We ran DFT-HSE06 on Y₅P (C2/m, no. 12) and found that its density of electronic states g(E) within roughly 0.4 eV on either side of the Fermi level is 1.008 states/eV per atom. We ran BEEF-vdW on Fe₃GaSi₂ (P6/mmm, no. 191) and found that its density of electronic states g(E) within roughly 0.4 eV on either side of the Fermi level is 0.521 states/eV per atom and its highest spin moment of any atom is 1.608 μ_B. We ran HISS on Ni₂MnCu (C2/c, no. 15) (remark: not the ground state) and found that its density of electronic states g(E) within roughly 0.4 eV on either side of the Fermi level is 0.265 states/eV per atom, its degree of spin polarisation around EF is -16.46 % and its highest spin moment of any atom is 4.388 μ_B. We ran DFT-PBEsol on Ta₈Ni₃C (P422, no. 89) and found that its density of electronic states g(E) within roughly 0.4 eV on either side of the Fermi level is 0.778 states/eV per atom, its GH is 115.4 GPa, its Hill-averaged Young's modulus is 299.1 GPa, its elastic constant C11 is 384.5 GPa, its elastic constant C12 is 198.2 GPa and its elastic constant C13 is 156.8 GPa. We ran DFT-PBEsol on Sb₄Al₄NAs₇ (R3m, no. 160) and found that its density of electronic states g(E) within roughly 0.4 eV on either side of the Fermi level is 0.339 states/eV per atom. We ran vdW-DF2 on Sc₄HfNbCo₆ (I4/mmm, no. 139) and found that its density of electronic states g(E) within roughly 0.4 eV on either side of the Fermi level is 0.733 states/eV per atom, its degree of spin polarisation around EF is 16.85 % and its highest spin moment of any atom is 0.745 μ_B. When Mg2YIn5O2 (I4/mmm) is calculated with DFT-r2SCAN, the density of electronic states g(E) within roughly 0.4 eV on either side of the Fermi level is 0.391 states/eV per atom and the Γ-point frequency of the computational cell's topmost phonon branch is 458.8 cm^-1. When Cs4Mg2Pb2As3P (Fmm2) is calculated with DFT-r2SCAN, the density of electronic states g(E) within roughly 0.4 eV on either side of the Fermi level is 0.191 states/eV per atom. When Zr₂HfNbSe₈ (C2/m, no. 12) (biaxially strained by +2% in the (100) plane) is calculated with optB86b-vdW, the density of electronic states g(E) within roughly 0.4 eV on either side of the Fermi level is 0.372 states/eV per atom. When Hf₂Ti₄C₃N (C2, no. 5) is calculated with DFT-PBEsol, the density of electronic states g(E) within roughly 0.4 eV on either side of the Fermi level is 0.481 states/eV per atom, the GH is 140.5 GPa, the Hill-averaged Young's modulus is 339.0 GPa, the Γ-point frequency of the computational cell's topmost phonon branch is 650.4 cm^-1, the E_mix (ref. HfTi₂N₂ and HfTi₂C₂, both Immm) is -16.20 meV/atom and the VRH Poisson's ratio is 0.207. We ran HSE12s on CaEu₂La₃Zn₃In₃ (Imm2, no. 44) and found that its density of electronic states g(E) within roughly 0.4 eV on either side of the Fermi level is 0.532 states/eV per atom, its degree of spin polarisation around EF is 11.59 %, its highest spin moment of any atom is 7.057 μ_B and its E_mix (ref. CaLaZnIn and EuLaZnIn, both F4̄3m) is 1.707 meV/atom. When NbPd₃ (Fmmm, no. 69) is calculated with r²SCAN+rVV10, the density of electronic states g(E) within roughly 0.4 eV on either side of the Fermi level is 0.474 states/eV per atom. When Pd3Au2Sn (P2/m) is calculated with AM05, the density of electronic states g(E) within roughly 0.4 eV on either side of the Fermi level is 0.330 states/eV per atom. We ran rev-vdW-DF2 on SrCdIn (Imm2, no. 44) and found that its density of electronic states g(E) within roughly 0.4 eV on either side of the Fermi level is 0.458 states/eV per atom. We ran rMS-RPBEl on antiperovskite Sc₃CSn and found that its density of electronic states g(E) within roughly 0.4 eV on either side of the Fermi level is 0.466 states/eV per atom. We ran DFT-r2SCAN on Ca₂AgAuP₂ (C2/m, no. 12) and found that its density of electronic states g(E) within roughly 0.4 eV on either side of the Fermi level is 0.125 states/eV per atom, its Γ-point frequency of the computational cell's topmost phonon branch is 319.3 cm^-1 and its E_mix (ref. CaAuP and CaAgP, both P63/mmc) is 4.710 meV/atom. When CaYRh₄ (F4̄3m, no. 216) is calculated with DFT-HSE06, the density of electronic states g(E) within roughly 0.4 eV on either side of the Fermi level is 0.587 states/eV per atom and the Γ-point frequency of the computational cell's topmost phonon branch is 260.1 cm^-1. When ordered In₀.₅Al₀.₅Te (C2/m, no. 12) is calculated with DFT-PBEsol, the density of electronic states g(E) within roughly 0.4 eV on either side of the Fermi level is 0.312 states/eV per atom and the Γ-point frequency of the computational cell's topmost phonon branch is 253.8 cm^-1. We ran AM05 on MoPdSe4 (P21/c) and found that its density of electronic states g(E) within roughly 0.4 eV on either side of the Fermi level is 0.569 states/eV per atom. When WTiMo2Te8 (Pmm2) (at 2 GPa) is calculated with rVV10, the density of electronic states g(E) within roughly 0.4 eV on either side of the Fermi level is 0.470 states/eV per atom. When SrNiC (P4₂/mmc, no. 131) is calculated with DFT-HSE06, the density of electronic states g(E) within roughly 0.4 eV on either side of the Fermi level is 0.342 states/eV per atom and the Γ-point frequency of the computational cell's topmost phonon branch is 750.4 cm^-1. When TiNb₂Al₉ (Fmmm, no. 69) (at 10 gigapascals) is calculated with DFT (LDA), the density of electronic states g(E) within roughly 0.4 eV on either side of the Fermi level is 0.266 states/eV per atom. When CSn₃ (P3m1, no. 156) is calculated with DFT-PBEsol, the density of electronic states g(E) within roughly 0.4 eV on either side of the Fermi level is 0.344 states/eV per atom. We ran DFT (LDA) on cubic BaFeO₃ and found that its density of electronic states g(E) within roughly 0.4 eV on either side of the Fermi level is 0.257 states/eV per atom, its degree of spin polarisation around EF is -22.01 % and its highest spin moment of any atom is 2.597 μ_B. When CsRbPdCuCl₆ (I4̄m2, no. 119) is calculated with DFT-r2SCAN, the density of electronic states g(E) within roughly 0.4 eV on either side of the Fermi level is 0.228 states/eV per atom and the Γ-point frequency of the computational cell's topmost phonon branch is 297.3 cm^-1. When CuNiO₂ (C2/m, no. 12) is calculated with PBEsol+U, the density of electronic states g(E) within roughly 0.4 eV on either side of the Fermi level is 0.392 states/eV per atom, the degree of spin polarisation around EF is 96.76 % and the highest spin moment of any atom is 1.451 μ_B. When MgPd₂O₃ (Immm, no. 71) is calculated with DFT-PBEsol, the density of electronic states g(E) within roughly 0.4 eV on either side of the Fermi level is 0.483 states/eV per atom, the GH is 26.45 GPa, the Hill-averaged Young's modulus is 75.67 GPa, the Γ-point frequency of the computational cell's topmost phonon branch is 435.7 cm^-1, the VRH Poisson's ratio is 0.430 and the longitudinal acoustic velocity (polycrystalline average) is 5.389 km s⁻¹. We ran rev-vdW-DF2 on Pt₂AgGa (Fmmm, no. 69) and found that its density of electronic states g(E) within roughly 0.4 eV on either side of the Fermi level is 0.270 states/eV per atom. We ran DFT (LDA) on PtNiIrAl₃ (P4mm, no. 99) and found that its density of electronic states g(E) within roughly 0.4 eV on either side of the Fermi level is 0.336 states/eV per atom. We ran r²SCAN+SOC on Zr₃Hf₂NbN₆ (P3m1, no. 156) (using the Zr₃Ti₂NbN₆ cell parameters) and found that its density of electronic states g(E) within roughly 0.4 eV on either side of the Fermi level is 0.309 states/eV per atom. We ran DFT-r2SCAN on Sr₂Bi₂S₇ (Imma, no. 74) (remark: doubtful) and found that its density of electronic states g(E) within roughly 0.4 eV on either side of the Fermi level is 0.253 states/eV per atom. When HfNb3PtIn (P1) is calculated with r²SCAN+SOC, the density of electronic states g(E) within roughly 0.4 eV on either side of the Fermi level is 0.780 states/eV per atom.